Within DFT-r2SCAN, YPd5Al2 (#139) is found to have a Bader volume averaged over Y sites of 13.6 Å^3, a Bader volume averaged over Pd sites of 20.1 Å^3 and a Bader volume averaged over Al sites of 5.8 Å^3.
Within r²SCAN+rVV10, BBr3 (#176) is found to have a Bader volume averaged over B sites of 5.1 Å^3 and a Bader volume averaged over Br sites of 37.8 Å^3.
NaCu6Se4 (#166) was studied in DFT-r2SCAN, where its Bader volume averaged over Na sites equals 9.3 Å^3, its Bader volume averaged over Cu sites equals 14.0 Å^3 and its Bader volume averaged over Se sites equals 25.3 Å^3.
Within r²SCAN+rVV10, C26H28CoF2N4O10 (#2) is found to have a Bader volume averaged over N sites of 14.4 Å^3, a Bader volume averaged over H sites of 4.4 Å^3, a Bader volume averaged over Co sites of 9.2 Å^3, a Bader volume averaged over C sites of 9.4 Å^3, a Bader volume averaged over O sites of 17.0 Å^3 and a Bader volume averaged over F sites of 14.5 Å^3.